Crystal; Theory; Remark; Shortest interatomic distance to Ru at the equilibrium adsorption site (lowest in energy) [Å]; Adatom height at the lowest-energy site, relative to the outermost atom of the clean surface [Å]; q_Bader at the most stable adsorption site [e]; Unsigned Hirshfeld spin moment of the adatom in its ground-state adsorption site [μB]
W monomer on Ru(0001) with a quarter of the first-layer atoms replaced by Pb; PBEsol; "a lower site may have been missed; the adatom is metastable, as it's lower once it enters or rearranges the surface; the added element's arrangement is assumed"; 2.34; 0.74; 0.37; 0.00